DFT results

[DFT (r2SCAN)] BaPt5Sn2 [Immm]: Re(ε) at 633 nm = -6.2, ε_2 at 633 nm = 23
[DFT (r2SCAN)] Sc2Rh2In [Immm]: imaginary part of the interband dielectric function at 0.5 eV = 71, imaginary part of the interband dielectric function at 0.75 eV = 26, imaginary part of the interband dielectric function at 1 eV = 16, imaginary part of the interband dielectric function at 1.25 eV = 15, imaginary part of the interband dielectric function at 1.5 eV = 13, imaginary part of the interband dielectric function at 2 eV = 17
[hybrid DFT (HSE06)] Sr5Si2N6 [C2/m]: calculated smallest valence-to-conduction band separation at the same k-point = 3.10 eV, calculated band gap in the presence of spin-orbit coupling = 3.00 eV
[r2SCAN+rVV10] Na3Sc2PuTe6 [C2/m]: E(VB) − E(VB−1) in the spin channel of the valence-band maximum = 0.12 eV